Calculated properties

| Crystal | Symmetry | Case | Method | Remark | Conduction band minimum below the vacuum level [eV] |
|---|---|---|---|---|---|
| W2MoS4Te2 | Cm | two-dimensional structure, 2 layers | HSE06+D3 | doubtful | 3.06 |
| Rb2NaMnH6 | P-3m1 | (11-20) surface, 8.9 Å film | DFT-r2SCAN | - | 1.74 |
| TlInTiF6 | Cm | (010) surface plane, 6.0 Å film | DFT-r2SCAN | - | 3.42 |
| CsAuSe3 | C2/c | (001) surface plane, 3.5 Å film | DFT-r2SCAN | - | 2.96 |
| MgAg2GeTe4 | I-42m | (100) surface plane, 15.8 Å film | WC | - | 5.12 |
| In2GaP2Sb | Imm2 | (010) surface, 18.8 Å film | vdW-DF-C09 | - | 3.87 |
| Rb2CdSnTe4 | I-42m | (100) surface plane, 4.4 Å film | DFT-r2SCAN | - | 3.56 |
| FeBi2HfO6 | P2_1/c | (010) surface plane, 12.0 Å film | DFT-PBEsol | - | 3.96 |
| Na4OI2 | I4/mmm | (100) surface, 11.6 Å film | DFT-PBEsol | - | 2.29 |
| Hg2Zn3Se4Te | R3m | (010) surface, 6.3 Å film | DFT-r2SCAN | - | 4.19 |
| lithium metaplumbate | C2/c | (010) surface plane, 13.9 Å film | DFT-PBEsol | - | 4.35 |
| Cs2SnZn2Te4 | C2/m | (010) surface, 6.7 Å film | DFT-PBEsol | - | 1.78 |
| Ag2TeI6 | - | two-dimensional structure | DFT-HSE06 | - | 4.13 |
| LaCoC2 | Amm2 | (110) surface, 11.8 Å film | DFT-PBEsol | - | 3.04 |
| Cu2HgGeS3Se | Cm | (010) surface plane, 11.7 Å film | DFT-HSE06 | - | 4.62 |
| MoSSe | - | P incorporated on the Se sublattice in a sheet, 1 in 12 | DFT-HSE06 | - | 5.22 |
| CaSn2Te3 | P-3m1 | (11-20) surface plane, 6.7 Å film | DFT (LDA) | - | 4.35 |
| Li4OBr2 | I4/mmm | (100) surface, 5.8 Å film | DFT-HSE06 | - | 1.72 |
| TiPtO4 | I4_1md | (110) surface plane, 13.8 Å film | DFT-PBEsol | - | 6.54 |
| ordered W0.5Mo0.5S1.5Se0.5 | - | two-dimensional structure | MS1 | doubtful | 3.90 |
| double perovskite Sr2CuOsO6 | - | (100) surface plane, 8.0 Å film | DFT-r2SCAN | - | 4.49 |
| lead metastannate | R-3c | (11-20) surface plane, 5.8 Å film | DFT-HSE06 | - | 1.37 |
| In2AlP3 | Cm | (010) surface plane, 6.1 Å film | TASK | - | 4.41 |
| ordered PbSnS0.5Se1.5 | P4mm | (110) surface plane, 6.0 Å film | DFT-HSE06 | - | 2.87 |
| ordered Mg0.4Cd0.2Zn0.4Se | I-4m2 | (100) surface plane, 6.2 Å film | HISS | - | 3.37 |
| ordered W0.4Mo0.6Se2 | - | S incorporated on the Se sublattice (site 2 of 5) in a sheet, 1 in 20 | DFT-HSE06 | doubtful | 3.69 |
| Sr2SnI6 | C2/m | two-dimensional structure, 2 layers | rVV10 | - | 3.82 |
| CdHg2S3 | I-4m2 | (100) surface plane, 4.1 Å film | DFT-r2SCAN | - | 4.18 |
| Rb2KOCl | Cmcm | (110) surface plane, 15.8 Å film | HSE12s | - | 0.95 |
| Cs3Cl2Br | P-3m1 | (11-20) surface plane, 12.4 Å film | DFT-PBEsol | - | 1.34 |
| calcium metagermanate | C2/c | (001) surface plane, 10.7 Å film | DFT (LDA) | - | 3.16 |
| silver metaborate | I-42d | (110) surface plane, 11.5 Å film | DFT-PBEsol | - | 4.46 |